First-principles data

| Compound | Space group | Case | Functional | Remark | Result | measured |
|---|---|---|---|---|---|---|
| α-Pt$_{2}$Si | - | uniaxial strain ∥ [001]: -2% | PBEsol | - | resistivity times mean free path, ρλ (in the basal plane) 16.54 10⁻¹⁶ Ω m²; resistivity times mean free path, ρλ (along c) 6.354 10⁻¹⁶ Ω m²; energy relative to the unstrained cell 3.687 meV/atom; uniaxial stress, positive in tension -3.520 GPa | - |
| CdZn$_{4}$Se$_{4}$Te | R3m | (11$\bar{2}$0) biaxial strain, ε = +1.6% | SevenNet-l3i5 (machine-learned potential) | without LO-TO splitting | top optical phonon 203 cm⁻¹ | - |
| Eu$_{2}$PdCuP$_{2}$ | P$\bar{6}$m2 | - | PBEsol | - | volume 19.2 Å³ per atom | - |
| TiNb$_{5}$In$_{2}$ | I4/mmm | - | PBEsol | - | density of states within about 0.2 eV of the Fermi level 0.672 states/eV per atom; shear modulus (Hill average) 60.78 GPa; Young's modulus (Hill average) 160.6 GPa; elastic constant C11 256.5 GPa; elastic constant C12 86.93 GPa; elastic constant C13 120.0 GPa | - |
| TiCoRuCu | F-43m | - | HSE06 | - | energy of formation -0.18 eV per atom | - |
| Cs$_{4}$Br$_{2}$IClF$_{4}$ | Amm2 | - | r²SCAN | - | lattice constant a 6.067 Å; lattice constant b 6.083 Å; lattice constant c 20.47 Å; density 4.087 g/cm³; mean distance to the nearest neighbour 2.620 Å | - |
| Nb$_{2}$RuMo$_{2}$ | I4/mmm | - | r²SCAN | - | resistivity at 300 K 28.9 μΩ cm | - |
| MoMn$_{2}$O$_{6}$ | P$\bar{3}$1m | - | r²SCAN | - | volume 9.9 Å³ per atom | - |
| AcHgO$_{6}$I | P312 | - | PET-MAD-S 1.6+D3(BJ) (machine-learned potential) | - | volume 15.3 Å³ per atom | - |
| Ba$_{2}$TlVO$_{6}$ | Fm$\bar{3}$m | - | HSE06 | - | energy of formation -2.24 eV per atom | - |
| Li₂RbCs₃P₂ | #6 | -1.5% uniaxial strain along [100] | PBEsol | - | energy relative to the unstrained cell 0.203 meV/atom; uniaxial stress, positive in tension -0.132 GPa | - |
| BiSbSSe$_{2}$ | P3m1 | - | GW (G0W0@r2SCAN) | - | calculated band gap 0.65 eV | - |
| InGa$_{4}$As$_{2}$Sb$_{3}$ | R3m | +1.5% uniaxial deformation along [0001], cell otherwise fixed | r²SCAN | without LO-TO splitting | top optical phonon 248 cm⁻¹ | - |
| SnS$_{2}$ | Pbcn | - | r²SCAN | - | density 4.507 g/cm³; mean distance to the nearest neighbour 2.527 Å; lattice constant a 5.851 Å; lattice constant b 7.226 Å; lattice constant c 6.373 Å; mean distance from the Sn site to its 7 nearest neighbours 2.751 Å | SnS2 (berndtite, P-3m1): density = 4.5 g/cm³ (synthetic) |
| Mg$_{2}$Si$_{2}$P$_{2}$SbAs | P1 | - | r2SCAN+D4 | doubtful | static permittivity 11.2 | - |
| Cs2SeF2Br4 | I4/mmm | - | PBEsol | - | volume 31.7 Å³ per atom | - |
| La$_{2}$VAsO$_{8}$ | I$\bar{4}$m2 | - | r²SCAN | - | energy of formation -2.99 eV per atom | - |
| PdNiIn$_{2}$ | Fm$\bar{3}$m | - | PBEsol | - | volume 16.1 Å³ per atom | - |
| Ca2Cu3Sn | R-3m | - | HSE06 | - | density of states within about 0.2 eV of the Fermi level 0.366 states/eV per atom | - |
| Ca$_{2}$SiGeO$_{6}$ | Fm$\bar{3}$m | fixed Sr$_{2}$SiGeO$_{6}$ cell | DD-r2SCANH | - | calculated band gap 4.48 eV | - |
| ZrWSn$_{2}$Se$_{4}$S$_{4}$ | P$\bar{1}$ | - | PBEsol | doubtful: the cell and its end members may not have kept one structure | energy of mixing from ZrWSn2S8 and ZrWSn2Se8 in the C2/m structure -2.615 meV/atom | - |
| HfNbFe | Imma | fixed TaNbFe cell | HSE06 | - | lowest optical phonon at the zone centre (negative if imaginary) 67.39 cm⁻¹ | - |
| Ba$_{2}$TiNbO$_{6}$ | Fm$\bar{3}$m | - | r²SCAN | - | lattice constant a 8.097 Å; density 6.398 g/cm³; mean distance to the nearest neighbour 2.189 Å; shortest distance from Ti to its first shell of neighbours 2.019 Å; longest distance from Ti to its first shell of neighbours 2.019 Å | - |
| VSe$_{2}$ | R3m | external pressure of 2 GPa | rVV10 | - | density of states within about 0.2 eV of the Fermi level 0.434 states/eV per atom; mean Fermi velocity 1.815 10⁵ m/s; spin polarisation near the Fermi level -63.28 %; largest spin moment on one atom 0.874 μB | - |